Computed values

Compound & Space group & System & Method & Remark & Result & expt. \\
\hline
Y2Si2O7 & - & (110)-oriented film, about 11 Å thick, with Se for the outermost O & PBE & - & IP 6.45 eV & - \\
InGaAlAs3 & Cm & - & LDA & - & length of lattice vector a 15.10 Å; lattice parameter b 4.046 Å; c-axis length 9.694 Å & - \\
CdZnO2 & Cm & neutral Cd vacancy, under +3% of biaxial strain in the (10-10) plane (on the ordered crystal's own axes), 36-atom cell & PBE & - & average displacement of first-nearest-neighbor atoms away from the defect site 0.153 Å; largest displacement of a host atom 0.262 Å & - \\
trigonal Te & - & (0001) facet, 6.0 Å film & HSE06 & - & IP 5.93 eV & Te (P3121): ionisation energy 4.9 eV (photoemission threshold) \\
ScAlO3 & R3c & (11-20) facet, 5.1 Å film & PBE & - & E_vac − E_CBM 2.60 eV & - \\
CsLuAsBr & P-6m2 & neutral O interstitial, 32-atom cell & PBEsol & - & computed widest gap in the density of states around E_F 1.023 eV; computed HOMO-LUMO gap 0.000 eV & - \\
Sc4Fe3CoRh4 & P2/m & - & PET-OMat-S (machine-learned potential) & - & ΔH_f -0.53 eV atom⁻¹ & - \\
Ge2SiC3 & Cm & (010) surface, 8.0 Å film & LDA & doubtful: it includes the strain energy of another functional's geometry & surface energy per unit area 1.67 J/m2 & - \\
MoSiC2 & P63mc & tantalum substitutional on molybdenum, 12.5% Ta & PBE & - & length of lattice vector a 3.125 Å; c-axis length 11.18 Å; ⟨d_NN⟩ (dopant site, 4-fold coordination) 2.108 Å; relative change in volume per atom 0.697 % & - \\
W4S7Se & Pm & neutral Se-on-S antisite (site 5 of 7), 24-atom cell & PBE+D3(BJ) & - & computed widest gap in the density of states around E_F 0.839 eV; computed HOMO-LUMO gap 0.839 eV & - \\
Al2GaB3N3P3 & P31m & neutral antisite aluminum on the boron sublattice (site 2 of 2), 36-atom cell & PBE+D3(BJ) & - & average displacement of first-nearest-neighbor atoms away from the defect site -0.060 Å; largest displacement of a host atom 0.935 Å & - \\
HgZnSSe & P3m1 & - & PBEsol & - & length of lattice vector a 4.023 Å; c-axis length 6.788 Å & - \\